Calculations on the (31-2) monoclinic Nd5NSe4 surface (space group C2/m, no. 12) with DFT (r2SCAN) (remark: on (31−2), N next to Nd, H to N and Nd) yield a kinetic barrier to dissociation of surface-bound NH3 with the r2SCAN meta-GGA of 0.61 eV and a r2SCAN transition-state energy for NH3 dissociation of -0.23 eV.